Within r²SCAN, monoclinic Cu3S2Sc3Se4 [Cm] is found to have a volume of 19.9 Å3/atom.
Within r²SCAN+D3(BJ), substitutional carbon on the nitrogen site (next to 2 In, 2 Sc and 2 Y) in monoclinic In3N8Sc4Y [C2/m] (1 out of 16) is found to have a M_tot per cell of 0.914 μ_B and a maximum site-projected spin moment of 0.383 μ_B.
Within HSE06, a (10-10) film of Zr3Ir2PdAl3 (about 12 Å thick (on the ordered crystal's own axes), with Ta for the outermost Zr) is found to have a workfunction of 4.62 eV.
the (010) orthorhombic Rh2Ta surface [Cmmm] (11.9 Å slab) was studied in r²SCAN, where its surface energy σ equals 2.82 J/m².
orthorhombic Cu2GeMn [Cmcm] was studied in r²SCAN (remark: doubtful), where its volume equals 13.1 Å3/atom.
Within r²SCAN, substitutional silicon on the arsenic site (site 2 of 5) in triclinic Al3As5Ga3P [P1] (1 out of 10) is found to have a length of lattice vector a of 3.973 angstrom, a unit cell dimension b of 6.909 angstrom, a cell length c of 10.58 angstrom, an average bond length at the dopant site (4 nearest neighbors) of 2.420 angstrom and a ΔV/V (per-atom volumes) of 0.129 %.
Within PBEsol, a neutral rhodium vacancy defect (site 1 of 2) in tetragonal NiRh3 [I4/mmm] (32-site supercell) (remark: doubtful) is found to have a M_tot per cell of 7.072 μ_B.
Neutral antisite zinc on the tin sublattice (site 2 of 4) in a sheet of MgO6Sn4Zn (36-site supercell) was studied in HSE03, where its calculated largest energy gap near the Fermi level equals 2.977 eV and its calculated E_LUMO − E_HOMO equals 2.977 eV.
the (10-11) AlB2-type hafnium diboride surface (10.6 Å slab) was studied in PBEsol, where its DOS within ~0.2 eV of EF equals 0.254 states/eV per atom.
orthorhombic Cd2HgTe3 [Cmc21] was studied in WC (remark: doubtful: it includes the strain energy of another functional's geometry), where its ΔE_mix vs. P63mc HgTe and P63mc CdTe equals 3.002 meV per atom.
Within r²SCAN+SOC, substitutional lead on the indium site (site 2 of 3) in hexagonal AuBiIn4Ni6 [P-6m2] (1 out of 12) (remark: doubtful: it includes the strain energy of another functional's geometry) is found to have a substitution energy of 0.50 eV.
Within LDA, the (110) cubic AgAlScZn surface [F-43m] (4.5 Å slab) is found to have a calculated bandgap of 0.00 eV.
Substitutional ruthenium on the rhodium site in tetragonal RhSi2V5 [P-4m2] (1 out of 4) was studied in r²SCAN, where its length of lattice vector a equals 4.644 angstrom, its cell length c equals 4.723 angstrom, its average bond length at the dopant site (14 nearest neighbors) equals 2.714 angstrom and its ΔV/V (per-atom volumes) equals -0.115 %.
monoclinic BiC4Y8 [C2/m] was studied in PBEsol, where its ΔEf equals -0.40 eV atom⁻¹.
Neutral oxygen in an interstitial position in monoclinic Hf5N5Zr [C2/m] (relative to the pure elements, supercell of 44 atoms) was studied in PBEsol, where its E_form equals -4.32 eV.
Within SevenNet-l3i5 (machine-learned potential), a neutral silicon vacancy defect (site 2 of 2) in tetragonal LuO8Si2Ta [I-4m2] (relative to the pure elements, supercell of 36 atoms) is found to have an E_form of 11.75 eV.
I substituting for Te (site 1 of 2) in SnTe2 [P63mc] (1 in 16) was studied in MACE-MPA-0 (machine-learned potential) (remark: doubtful: it includes the strain energy of another functional's geometry), where its substitution energy equals -0.66 eV.
Within PBEsol, the (001) monoclinic Ag3S3Te surface [P21/m] (8.1 Å slab) is found to have a calculated bandgap of 0.00 eV.
A (010)-oriented slab of Ag4AuSn (~9 Å thick, indexed on the ordered crystal's axes, outermost Sn replaced by Ga) was studied in r²SCAN, where its workfunction equals 4.14 eV.
monoclinic AgBaCuO2 [C2/c] was studied in LDA (remark: doubtful: it includes the strain energy of another functional's geometry), where its ΔEf equals -1.48 eV atom⁻¹.
Within PBEsol, a neutral copper vacancy defect in tetragonal Cu4P2Sc [P42/mnm] (28-site supercell) is found to have a DOS within ~0.4 eV of EF of 0.284 states/eV per atom.
Within r²SCAN, substitutional vanadium on the iridium site in B2 AlIr [Pm-3m] (1 out of 16) is found to have a DOS within ~0.4 eV of EF of 0.199 states/eV per atom, a near-EF spin polarization of -4.59 %, a M_tot per cell of 3.012 μ_B and a maximum site-projected spin moment of 2.315 μ_B.
Within PBEsol, the (10-10) hexagonal CrFe3Nb2 surface [P63/mmc] (4.2 Å slab) is found to have a net magnetization of 0.93 μ_B/atom.
A 2D sheet of hexagonal germanium diiodide [P63mc] (4 layers thick) was studied in rVV10, where its cleavage energy Ecl equals 0.30 J/m².
Within PBEsol, hexagonal Ga3MnY2 [P63/mmc] is found to have a B0 of 81 GPa.
Within SG4, a 2D sheet of ScSe3Si is found to have a VBM depth below vacuum of 5.91 eV.
monoclinic CaCu6Pd6 [C2/m] was studied in HSE06, where its DOS within ~0.4 eV of EF equals 0.210 states/eV per atom.
the (010) sigma-nickel pyrophosphate surface (14.7 Å slab) was studied in BEEF-vdW (remark: not the ground state), where its calculated bandgap equals 0.76 eV.
Within HSE06, substitutional strontium on the indium site in rhombohedral silver indium selenide [R-3m] (1 out of 7) is found to have a calculated largest energy gap near the Fermi level of 0.637 eV and a calculated E_LUMO − E_HOMO of 0.000 eV. In the lab, undoped AgInSe2 (I-42d) shows a band gap of 1.18 eV.
the (100) tetragonal FeHf6Ni surface [I4/mmm] (11.2 Å slab) was studied in r²SCAN, where its DOS within ~0.2 eV of EF equals 0.905 states/eV per atom.
Within r²SCAN, Cl substituting for S (site 1 of 2) in Cu2CdGeS3Te [Cm] (1 in 12) is found to have a calculated largest energy gap near the Fermi level of 0.655 eV and a calculated E_LUMO − E_HOMO of 0.000 eV.
Within SevenNet-l3i5 (machine-learned potential), a neutral Pt interstitial in PtSe [P42/m] (32-atom cell, Pt-rich) is found to have an E_form of 2.56 eV.